Simulation summary

When an Er-for-C substitution in 4H-CSi in P63mc, no. 186 (polytype 4H, site C(k), defect charge +3, Er off-site after relaxation, similar to interstitial + adjacent vacancy) is calculated with PBEsol (remark: from a small supercell, whose images affect the defect strongly; sensitive to a small gap between the defect's levels), the smallest eigenvalue of the on-site force-constant matrix of Er is 9.4 eV/Å², the intermediate principal value of the onsite force-constant tensor Φ_ii of the erbium atom is 15.8 eV/Å² and the Er self-force constant along the stiffest principal axis is 35.2 eV/Å².
We ran HSE06 ΔSCF on r2SCAN+rVV10 geometries on an O atom (in C4H12NO3Si; bonded to H and O; donating an H bond to O) of the adsorbed product of the step O-SiMe2(NMe2)* + O3 → O-SiMe(NMe2)(CH2-OOOH)* (earlier: SiMe2(NMe2)2 binds at O-H and loses NMe2 as HNMe2) on OH-terminated α-cristobalite SiO2(101) bearing 4.9 single Si–OH groups per square nanometer (adsorption density 0.61 nm⁻²) (remark: its lab check passed, but had no case like this; the product may have lower forms; less sure, as electrons probably drifted into a level that the hole pulls down) and found that its E_B(O 1s) (adsorbate-free surface E_vac = 0, calibrated to one experimental line) is 539.66 eV and its O 1s relative binding energy (substrate line set to zero) is 1.70 eV.
We ran PBEsol (partly with r2SCAN force constants) + T-matrix and Boltzmann transport on the F_O defect in rutile stannic oxide (direction-averaged, q = +1, n_def = 1e20 cm⁻³, carrier-phonon scattering not included) (remark: the same calculation in r2SCAN missed its lab check on dopants that give free carriers) and found that its lattice thermal conductivity at 300 K with defect scattering from the mass difference only is 38.3 W/m-K.
We ran LAK on r2SCAN geometries on a Ga atom (bonded to 4 O at 1.80 to 1.95 Å) in a-InGaZnO4 (low density, 5.53 g/cc) (quenched sample no. 1, free of defects) (remark: such values missed their lab check; a learned potential made the glass) and found that its C_Q(⁷¹Ga) is 25.5 MHz.
When the transition state for conversion of Rh(CH2CHCH2)3 and HCOOH into Rh(CH2CHCH2)2(HCOO) and CH3CHCH2 by homogeneous vapor-phase protonolysis (reaction path with 2S+1 = 1) is calculated with ωB97X-D3(BJ), the magnitude of the imaginary vibrational frequency is 1292 cm-1 and the Hirshfeld partial charge summed over the first reactant's atoms is 0.12 e.
We ran harmonic transition-state theory on RPBE//rev-vdW-DF2 on the reaction CH2CHCHCCH2* → CH2CCHCCH2* + H* on Si-terminated PtSi(011) (axes b < a < c) and found that its log10 k_fwd (s⁻¹) at 200 °C is -7.1, its log10 k_fwd (s⁻¹) at 300 °C is -3.6, its log10 k_fwd (s⁻¹) at 400 °C is -1.2, its log10 of the reverse rate coefficient in s⁻¹ per surface site at 300 °C, for unit coverages of the reacting species is 2.4 and its log10 of the reactive sticking coefficient at 300 °C is -5.5.
When wurtzite-structure AlN with 8.33% of its cation sites occupied by Sc ((0001) thin film under -2% biaxial strain, one quasirandom Al44Sc4N48 supercell, monodomain state) is calculated with r2SCAN (remark: not checked against measurements), the elastic stiffness constant C11 is 410 GPa, the elastic stiffness constant C12 is 168 GPa, the elastic stiffness constant C13 is 120 GPa, the elastic stiffness constant C33 is 387 GPa and the elastic stiffness constant C44 is 106 GPa.
When the reaction Si-O + H2O → Si-OH + H-O of one molecule with one Si-O bond in amorphous SiO_x network with stoichiometry x = 1.75 (represented by Si40O70) (arithmetic mean across 3 typical bonds) is calculated with r2SCAN on r2SCAN+rVV10 geometries (remark: the same calculation in r2SCAN+rVV10 missed its lab check on reaction energies; the glass is a bond-switching model), the ΔE_rxn (vs. free molecule + empty glass, negative = favourable) is 0.79 eV.
When the gas-phase dissociative electron attachment e⁻ + Mo(tBu)F5 → Mo(tBu)F4⁻ + F is calculated with B2GP-PLYP-D3(BJ)//ωB97X-D3(BJ) (remark: not checked against measurements), the minimum energy thermochemically required for the reaction at 0 K is 0.64 eV.
We ran PBEsol on r2SCAN+rVV10 geometries on the 8-formula-unit BaTiO3 perovskite supercell with 5 Zr substituted for Ti (one quasi-random cell, stress-free, space group Amm2, pseudocubic axes a ≤ b ≤ c) (remark: this method missed its lab check; functionals give different space groups) and found that its ion-clamped dielectric constant in the a direction is 5.32, its high-frequency dielectric constant along b is 5.16 and its optical dielectric constant along the c axis is 5.16.
When GaMe3 adsorbed on fluorinated wurtzite ZnO(10-10), with 11.9 F per nm² (coverage 0.75 × 10¹⁴ cm⁻², molecular state) is calculated with r2SCAN+rVV10 (remark: partly dissociated, with a bond stretched by over 18%; the surface is metastable, as it has a lower form; at best metastable, as a reacted form is lower in r2SCAN+rVV10; a bond of the surface opens), the surface deformation energy is 1.58 eV, the deformation energy of the adsorbate is 1.75 eV, the interaction energy of the deformed adsorbate and surface is -4.40 eV and the E_c^nl contribution to E_ads is -0.28 eV.
When CH* + O* → OH* + C* on the Co(0001) surface is calculated with harmonic transition-state theory on optB88-vdW//rev-vdW-DF2 (remark: the same calculation in rev-vdW-DF2 missed its lab check on barriers), the log₁₀(k_1/s⁻¹), forward step, per site with θ = 1 for each adsorbed reactant, T = 200 °C is -3.8, the log₁₀(k_1/s⁻¹), forward step, per site with θ = 1 for each adsorbed reactant, T = 300 °C is -0.8, the log₁₀(k_1/s⁻¹), forward step, per site with θ = 1 for each adsorbed reactant, T = 400 °C is 1.3 and the log10 of the reverse rate coefficient in s⁻¹ per surface site at 300 °C, for unit coverages of the reacting species is 4.6.